compound	system	theory	remark	result
low-cristobalite SiO$_{2}$(101) with 4.9 F per nm²	ligand transfer F* + HI → I* + HF, which hands I to a top Si atom (originally bonded to 3 O and 1 F), periodic surface cell, 1.63 nm² in area	transition-state theory on ωB97M-V//r2SCAN+rVV10 with a CCSD(T) cluster correction	r2SCAN+rVV10 missed its lab check on barriers	log10 of the rate per vacant site in s⁻¹ for barrier crossing from the gas phase, 1 Torr and 150 °C -22.0; log10 of the rate per vacant site in s⁻¹ for barrier crossing from the gas phase, 1 Torr and 250 °C -17.3; log10 of the rate per vacant site in s⁻¹ for barrier crossing from the gas phase, 1 Torr and 350 °C -14.1; base-10 logarithm of the forward rate constant in s⁻¹ at 150 °C, with the adsorbed state as the initial state -15.1; base-10 logarithm of the forward rate constant in s⁻¹ at 250 °C, with the adsorbed state as the initial state -10.0; base-10 logarithm of the forward rate constant in s⁻¹ at 350 °C, with the adsorbed state as the initial state -6.6
clean Si(001)-(2×1) surface	reaction C2H4(g) → C2H4* (addition to dangling bonds; one C atom bonds to each site) at neighbouring atoms of two dimers in one row (bare Si and bare Si), slab model with a 2.36 nm² lateral cell	transition-state theory on r2SCAN+rVV10	this method missed its lab check on barriers; a state with two lone dangling bonds may have a lower, spin-polarized form	log₁₀ of the rate of crossing the barrier from the gas, per free site, in s⁻¹, at p = 1 Torr and T = 800 °C 4.6; log₁₀ of the rate of crossing the barrier from the gas, per free site, in s⁻¹, at p = 1 Torr and T = 1000 °C 4.3; base-10 logarithm of the rate constant (s⁻¹) at 400 °C, with the adsorbed state as the initial state 11.3; base-10 logarithm of the rate constant (s⁻¹) at 600 °C, with the adsorbed state as the initial state 11.6; base-10 logarithm of the rate constant (s⁻¹) at 800 °C, with the adsorbed state as the initial state 11.8; base-10 logarithm of the rate constant (s⁻¹) at 1000 °C, with the adsorbed state as the initial state 11.9